{"compound": "In-Ga-O in the amorphous phase (In:Ga at. ratio 1:1)", "system": "O atom (bonded to 1 In and 2 Ga; 2.56 Å from the defect) at interstitial H (charge -1; as H on metal; nearest metals Ga at 1.8 Å, In at 2.1 Å, In at 2.3 Å, In at 3.0 Å and Ga at 3.3 Å)", "method": "LAK on r2SCAN geometries", "remark": "such values missed their lab check; a learned potential made the glass; usually not the lowest form at this charge", "¹⁷O C_Q [MHz]": 3.81}
{"compound": "amorphous indium gallium zinc oxide with an atomic ratio of In:Ga:Zn = 3:2:1", "system": "O atom (bonded to 4 In; 3.08 Å from the defect) at an O vacancy holding one H (charge -1; as H on metal; the missing O was bonded to 2 In and 1 Ga; nearest metals In at 1.9 Å, In at 2.1 Å, Ga at 2.4 Å, Ga at 3.3 Å and Ga at 3.4 Å)", "method": "HSE06 on r2SCAN geometries", "remark": "such values missed their lab check; a learned potential made the glass; it may ionize in a larger cell; metals trap two of the electrons, and in HSE06 such forms are almost never as stable as charge +1; the sign means little, as η is near 1", "¹⁷O C_Q [MHz]": 1.54}
{"compound": "In-Zn-O in the amorphous phase (In:Zn at. ratio 5:1)", "system": "O atom (bonded to 3 In and 1 Zn; 3.41 Å from the defect) at interstitial H (charge -1; as a hydroxyl; nearest metals Zn at 2.2 Å, In at 2.3 Å, In at 2.6 Å, In at 2.8 Å and In at 3.4 Å)", "method": "LAK on r2SCAN geometries", "remark": "such values missed their lab check; a learned potential made the glass; it may ionize in a larger cell; metals trap two of the electrons, and in HSE06 such forms are almost never as stable as charge +1", "¹⁷O C_Q [MHz]": 2.19}
{"compound": "In-Ga-O in the amorphous phase (In:Ga at. ratio 1:5)", "system": "O atom (bonded to 1 In and 2 Ga at 1.82 to 2.14 Å), defect-free, melt-quenched sample 8", "method": "DFT-r2SCAN", "remark": "such values missed their lab check; a learned potential made the glass", "¹⁷O C_Q [MHz]": 5.35, "asymmetry parameter of the nuclear quadrupole interaction": 0.71}
{"compound": "In-Ga-O in the amorphous phase (In:Ga at. ratio 2:1)", "system": "O atom (bonded to 2 In and 1 Ga; 3.78 Å from the defect) at an O vacancy (charge 0; the missing O was bonded to 2 In and 2 Ga; nearest metals In at 1.8 Å, Ga at 1.8 Å, In at 2.1 Å, Ga at 2.3 Å and Ga at 3.7 Å)", "method": "LAK on r2SCAN geometries", "remark": "such values missed their lab check; a learned potential made the glass", "¹⁷O C_Q [MHz]": 3.72}
{"compound": "In-Zn-O in the amorphous phase (In:Zn at. ratio 1:2)", "system": "O atom (bonded to 1 In and 3 Zn; 2.90 Å from the defect) at interstitial H (charge +1; as a hydroxyl; nearest metals Zn at 2.5 Å, Zn at 2.6 Å, Zn at 2.6 Å, Zn at 2.7 Å and Zn at 2.9 Å)", "method": "LAK on r2SCAN geometries", "remark": "such values missed their lab check; a learned potential made the glass", "¹⁷O C_Q [MHz]": -2.11}
{"compound": "amorphous In-Ga-Zn oxide (In:Ga:Zn = 1:1:2)", "system": "O atom (bonded to 1 In and 3 Zn; 2.95 Å from the defect) at interstitial H (charge -1; as H on metal; nearest metals Zn at 1.8 Å, Zn at 1.8 Å, Zn at 2.5 Å, Zn at 2.7 Å and In at 3.0 Å)", "method": "LAK on r2SCAN geometries", "remark": "such values missed their lab check; a learned potential made the glass; usually not the lowest form at this charge", "¹⁷O C_Q [MHz]": 2.91}
{"compound": "amorphous indium gallium zinc oxide with an atomic ratio of In:Ga:Zn = 5:1:6", "system": "O atom (bonded to 3 In and 1 Zn; 3.21 Å from the defect) at interstitial H (charge -1; as a hydroxyl; nearest metals Zn at 2.3 Å, In at 2.5 Å, Ga at 2.8 Å, In at 3.0 Å and Zn at 3.2 Å)", "method": "LAK on r2SCAN geometries", "remark": "such values missed their lab check; a learned potential made the glass; it may ionize in a larger cell; metals trap two of the electrons, and in HSE06 such forms are almost never as stable as charge +1; includes a lasting rearrangement of the glass", "¹⁷O C_Q [MHz]": 2.25}
{"compound": "amorphous In-Zn oxide (In:Zn = 1:5)", "system": "O atom (bonded to 1 In and 2 Zn at 1.97 to 2.08 Å), defect-free, quenched sample 6", "method": "HSE06 on r2SCAN geometries", "remark": "such values missed their lab check; a learned potential made the glass", "¹⁷O C_Q [MHz]": 3.13}
{"compound": "amorphous indium gallium zinc oxide with an atomic ratio of In:Ga:Zn = 1:4:1", "system": "O atom (bonded to 1 Ga and 2 Zn; 2.08 Å from the defect) at an O vacancy (charge 0; the missing O was bonded to 3 Ga; nearest metals Ga at 2.2 Å, Ga at 2.3 Å, Ga at 2.3 Å, Zn at 2.8 Å and Ga at 3.1 Å)", "method": "LAK on r2SCAN geometries", "remark": "such values missed their lab check; a learned potential made the glass; includes a lasting rearrangement of the glass", "¹⁷O C_Q [MHz]": 5.01}
{"compound": "amorphous In-Ga oxide (In:Ga = 1:2)", "system": "O atom (bonded to 1 In and 2 Ga; 2.84 Å from the defect) at interstitial H (charge +1; as a hydroxyl; nearest metals Ga at 2.3 Å, In at 2.4 Å, In at 2.6 Å, Ga at 2.7 Å and In at 2.9 Å)", "method": "HSE06 on r2SCAN geometries", "remark": "such values missed their lab check; a learned potential made the glass", "¹⁷O C_Q [MHz]": 5.88}
{"compound": "amorphous indium gallium zinc oxide with an atomic ratio of In:Ga:Zn = 1:3:2", "system": "O atom (bonded to 1 In and 2 Ga; 2.85 Å from the defect) at an O vacancy with one H 2.2 Å away (charge -1; as H on metal; the missing O was bonded to 3 Ga; the metals nearest to the vacant site are Ga at 1.6 Å, Ga at 1.6 Å, Ga at 2.5 Å, Ga at 3.2 Å and Ga at 3.3 Å)", "method": "LAK on r2SCAN geometries", "remark": "such values missed their lab check; a learned potential made the glass; metals trap two of the electrons, and in HSE06 such forms are almost never as stable as charge +1", "¹⁷O C_Q [MHz]": 4.76}
{"compound": "InGaZnO4 in the amorphous state", "system": "O atom (bonded to 3 In and 1 Zn; 3.73 Å from the defect) at interstitial H (charge +1; as a hydroxyl; nearest metals Zn at 2.6 Å, In at 2.6 Å, Ga at 2.6 Å, In at 2.7 Å and Zn at 2.8 Å)", "method": "HSE06 on r2SCAN geometries", "remark": "such values missed their lab check; a learned potential made the glass; includes a lasting rearrangement of the glass", "¹⁷O C_Q [MHz]": 1.63}
{"compound": "Ga2O3 in the amorphous state", "system": "O atom (bonded to 3 Ga; 2.85 Å from the defect) at interstitial H (charge -1; as a hydroxyl; nearest metals Ga at 2.4 Å, Ga at 2.5 Å, Ga at 2.7 Å, Ga at 3.3 Å and Ga at 3.3 Å)", "method": "HSE06 on r2SCAN geometries", "remark": "such values missed their lab check; a learned potential made the glass; metals trap two of the electrons; includes a lasting rearrangement of the glass", "¹⁷O C_Q [MHz]": 6.53}
{"compound": "amorphous indium gallium zinc oxide with an atomic ratio of In:Ga:Zn = 1:2:1", "system": "O atom (bonded to 2 In, 1 Ga and 1 Zn at 1.92 to 2.27 Å), defect-free, melt-quenched sample 5", "method": "HSE06 on r2SCAN geometries", "remark": "such values missed their lab check; a learned potential made the glass", "¹⁷O C_Q [MHz]": -2.79}
{"compound": "amorphous indium gallium zinc oxide with an atomic ratio of In:Ga:Zn = 2:1:2", "system": "O atom (of a hydroxyl; neighbours In at 2.07 Å (which has 6 O), In at 2.17 Å (5 O); H at 0.979 Å; 0.98 Å from the defect) at interstitial H (charge +1; as a hydroxyl; nearest metals In at 2.5 Å, In at 2.5 Å, In at 2.7 Å, Zn at 3.0 Å and In at 3.3 Å)", "method": "LAK on r2SCAN geometries", "remark": "such values missed their lab check; a learned potential made the glass", "¹⁷O C_Q [MHz]": -5.70, "asymmetry parameter of the nuclear quadrupole interaction": 0.52}
{"compound": "In2O3 in the amorphous state", "system": "O atom (bonded to 4 In; 3.15 Å from the defect) at interstitial H (charge -1; as a hydroxyl; nearest metals In at 2.4 Å, In at 2.6 Å, In at 2.6 Å, In at 2.9 Å and In at 2.9 Å)", "method": "DFT-r2SCAN", "remark": "such values missed their lab check; a learned potential made the glass; it may ionize in a larger cell; metals trap two of the electrons, and in HSE06 such forms are almost never as stable as charge +1; includes a lasting rearrangement of the glass", "¹⁷O C_Q [MHz]": -2.43, "asymmetry parameter of the nuclear quadrupole interaction": 0.53}
{"compound": "amorphous Ga-Zn oxide (Ga:Zn = 1:5)", "system": "O atom (bonded to 4 Zn; 3.17 Å from the defect) at an O vacancy (charge 0; the missing O was bonded to 1 Ga and 3 Zn; nearest metals Ga at 1.4 Å, Zn at 1.7 Å, Zn at 2.0 Å, Zn at 2.3 Å and Zn at 3.4 Å)", "method": "HSE06 on r2SCAN geometries", "remark": "such values missed their lab check; a learned potential made the glass", "¹⁷O C_Q [MHz]": 2.47}
{"compound": "amorphous Ga-Zn oxide (Ga:Zn = 1:1)", "system": "O atom (bonded to 2 Ga and 1 Zn; 3.04 Å from the defect) at interstitial H (charge -1; as H on metal; nearest metals Zn at 1.6 Å, Zn at 1.8 Å, Ga at 3.1 Å, Ga at 3.2 Å and Zn at 3.3 Å)", "method": "LAK on r2SCAN geometries", "remark": "such values missed their lab check; a learned potential made the glass; usually not the lowest form at this charge", "¹⁷O C_Q [MHz]": 3.71}
{"compound": "amorphous indium gallium zinc oxide with an atomic ratio of In:Ga:Zn = 1:3:6", "system": "O atom (bonded to 1 In and 3 Zn; 3.37 Å from the defect) at an O vacancy holding one H (charge -1; as H on metal; the missing O was bonded to 1 Ga and 3 Zn; nearest metals Ga at 1.8 Å, Zn at 2.0 Å, Zn at 2.0 Å, Zn at 2.6 Å and In at 3.3 Å)", "method": "HSE06 on r2SCAN geometries", "remark": "such values missed their lab check; a learned potential made the glass; it may ionize in a larger cell; metals trap two of the electrons, and in HSE06 such forms are almost never as stable as charge +1; the sign means little, as η is near 1", "¹⁷O C_Q [MHz]": -1.40}
{"compound": "In-Zn-O in the amorphous phase (In:Zn at. ratio 1:1)", "system": "O atom (bonded to 1 In and 3 Zn; 2.99 Å from the defect) at an O vacancy holding two H (charge +2; as one H on metal and a hydroxyl; the missing O was bonded to 2 In and 2 Zn; nearest metals Zn at 1.9 Å, In at 2.1 Å, Zn at 2.6 Å, In at 3.0 Å and In at 3.6 Å)", "method": "LAK on r2SCAN geometries", "remark": "such values missed their lab check; a learned potential made the glass; the sign means little, as η is near 1", "¹⁷O C_Q [MHz]": 2.37}
{"compound": "amorphous indium gallium zinc oxide with an atomic ratio of In:Ga:Zn = 3:1:1", "system": "O atom (bonded to 2 In and 2 Zn at 2.02 to 2.10 Å), defect-free, melt-quenched sample 5", "method": "HSE06 on r2SCAN geometries", "remark": "such values missed their lab check; a learned potential made the glass", "¹⁷O C_Q [MHz]": 2.36}
{"compound": "amorphous indium gallium zinc oxide with an atomic ratio of In:Ga:Zn = 2:1:3", "system": "O atom (bonded to 1 In, 1 Ga and 2 Zn; 3.93 Å from the defect) at interstitial H (charge +1; as a hydroxyl; nearest metals Zn at 2.5 Å, Zn at 2.5 Å, Zn at 2.6 Å, In at 2.7 Å and In at 3.2 Å)", "method": "DFT-r2SCAN", "remark": "such values missed their lab check; a learned potential made the glass; includes a lasting rearrangement of the glass", "¹⁷O C_Q [MHz]": 3.32, "asymmetry parameter of the nuclear quadrupole interaction": 0.22}
{"compound": "amorphous Ga-Zn oxide (Ga:Zn = 1:2)", "system": "O atom (bonded to 1 Ga and 3 Zn at 1.88 to 2.10 Å), defect-free, quenched sample 7", "method": "HSE06 on r2SCAN geometries", "remark": "such values missed their lab check; a learned potential made the glass", "¹⁷O C_Q [MHz]": -2.43}